Simulation summary

DFT (r2SCAN) gives ScPt6Cu in P4/mmm a resistivity from phonons at 300 K (in the basal plane) of 15.71 μΩ cm, a resistivity from phonons at 300 K (along c) of 18.99 μΩ cm, an electron-phonon coupling constant λ of 0.436 and an electrons' mean free path at 300 K of 5.503 nm.